With ωB97M-V/SMD//B3LYP-D4, we obtain for the fifth transition state in the aqueous cleavage of the Ge-O bond of Ge(OH)F2-OSiH3 (a cluster model of SiGe's oxide) by OH⁻ (3 further explicit waters, etchant at 1 mol/L, associative path; at this point: Ge-O breaks) a WBI(Ge–O_leaving) of 0.09, a partial charge on the central Ge from IAO population analysis of 1.78 e and a charge of the departing O atom in the intrinsic atomic orbital basis of -0.90 e. With harmonic transition-state theory on RPBE//rev-vdW-DF2, we obtain for SiH3SiH2* → SiH3* + SiH2* on Cl-precovered, Si-terminated Mo3Si(110) (4.4 Cl/nm²) (cell cross-section 1.35 nm^2) (remark: the layer rearranges into a higher form than its reference, and a lower one may exist; an adsorbate has partly split; an adsorbed state may be short-lived) a log₁₀ of the forward rate constant kf (s⁻¹) at 200 °C of 9.3, a log₁₀ of the forward rate constant kf (s⁻¹) at 300 °C of 9.9 and a log₁₀ of the forward rate constant kf (s⁻¹) at 400 °C of 10.4.